First-principles data

## orthorhombic MnPaSi (space group Pnma, orthorhombic)
r²SCAN results
modulus of rigidity (G): 66 GPa
Young's modulus E: 163 GPa

## orthorhombic Ag2SrSiS4 (space group I222, orthorhombic)
r²SCAN+rVV10 results
modulus of rigidity (G): 21 GPa
Young's modulus E: 56 GPa

## Be2GeSiAs4 (space group I-4)
r²SCAN+rVV10 results
modulus of rigidity (G): 61 GPa
Young's modulus E: 147 GPa

## magnesiochromite (Cr2MgO4)
r²SCAN+rVV10 results
modulus of rigidity (G): 73 GPa
Young's modulus E: 194 GPa

## orthorhombic Mn2NdSr3O8 (space group Amm2, orthorhombic)
r²SCAN results
modulus of rigidity (G): 81 GPa
Young's modulus E: 204 GPa

## hexagonal Co3Ta4 (space group P6/mmm, hexagonal), without spin polarization
r²SCAN results
modulus of rigidity (G): 132 GPa
Young's modulus E: 335 GPa

## LaHf3N5 (space group Cmcm)
r²SCAN results
modulus of rigidity (G): 124 GPa
Young's modulus E: 311 GPa

## cryolite-type CrNa3F6
r²SCAN results
modulus of rigidity (G): 28 GPa
Young's modulus E: 72 GPa

## monoclinic VBaCsSe4 (space group P21/m, monoclinic)
r²SCAN+rVV10 results
modulus of rigidity (G): 10 GPa
Young's modulus E: 25 GPa

## tetragonal Al8Cr4La (space group I4/mmm, tetragonal)
r²SCAN results
modulus of rigidity (G): 82 GPa
Young's modulus E: 190 GPa

## GaV2N MAX phase
GGA-PBEsol results
modulus of rigidity (G): 113 GPa
Young's modulus E: 283 GPa

## rhombohedral Y2PbI2 (space group R-3m, rhombohedral)
r²SCAN+rVV10 results
modulus of rigidity (G): 15 GPa
Young's modulus E: 37 GPa

## YRuSi (space group P4/nmm)
r²SCAN results
modulus of rigidity (G): 65 GPa
Young's modulus E: 163 GPa

## ThHf2N4 (space group Pnma)
r²SCAN results
modulus of rigidity (G): 110 GPa
Young's modulus E: 281 GPa

## tetragonal Cu2K3Br6 (space group I4/mmm, tetragonal)
r²SCAN results
modulus of rigidity (G): 9 GPa
Young's modulus E: 23 GPa

## hexagonal Sn4Cu8Sr3 (space group P63mc, hexagonal)
GGA-PBEsol results
modulus of rigidity (G): 35 GPa
Young's modulus E: 91 GPa